When oxammite (C2H10N2O5) (under an applied pressure of 8 GPa) is calculated with DFT-LDA, the electron effective mass is 1.46 m0.

We ran PET-OMat-S (machine-learned potential) on Cu2GeP2 (I-42d, No. 122) and found that its cell volume per atom is 17 Å3/atom.

We ran hybrid DFT (HSE06) on ordered CaAlSi0.5Ge0.5O4F (C2, No. 5) and found that its cell volume per atom is 11 Å3/atom.

When AgMn2SnTe4 (I-42m, No. 121) is calculated with revTPSS (remark: doubtful: it includes the strain energy of another functional's geometry), the E_form is 0.0 eV/atom.

We ran GW (G₀W₀@HSE06) on ordered In0.25Ga0.25Al0.5N (P3m1, No. 156) and found that its calculated energy band gap is 2.8 eV.

We ran SevenNet-0+D3(BJ) (machine-learned potential) on Cs2MgCdAg2S4 (C222) and found that its arithmetic mean of the Voigt and Reuss shear moduli is 9.91 GPa, its Young's modulus (Voigt–Reuss–Hill average) is 26.01 GPa, its ν_VRH is 0.312, its isotropic aggregate VP is 2.812 km s⁻¹, its transverse sound velocity vt of the polycrystalline aggregate is 1.469 km s⁻¹ and its Debye temperature derived from elastic moduli is 163.1 K.

We ran PET-OMat-S (machine-learned potential) on La4CoPdSn8 (Cm) and found that its E_form is -0.7 eV/atom.

We ran DFT (PBEsol) on Au5Fe2Si (Pbam, No. 55) (in the Fe2Rh5Si lattice) and found that its net magnetization is 0.6 Bohr magnetons per atom.